Task: estimate the r2SCAN+rVV10 result for the 193Ir Mössbauer spectrum of Ir3Te8 (space group R-3).
Answer: nuclear quadrupole splitting of Ir 1.97 mm/s, principal component of the electric field gradient at the iridium site 11.7 ×10²¹ V/m² and EFG asymmetry parameter η at the Ir site 0.75